zinc-blende SiGe, Fᵢ-Oᵢ associate, an ordered alloy, charge +1, Cs symmetry by HSE06 at r2SCAN's lattice -> d(O–Si) at the defect (64-atom host supercell, 1 k-point) 1.605 Å, d(F–Si) at the defect (64-atom host supercell, 1 k-point) 1.666 Å
diamond-cubic germanium, Si_Ge-Oᵢ associate, at the measured lattice, charge 0, Cs symmetry by hybrid DFT (HSE06) -> d(O–Si) at the defect (64-atom host supercell, 1 k-point) 1.605 Å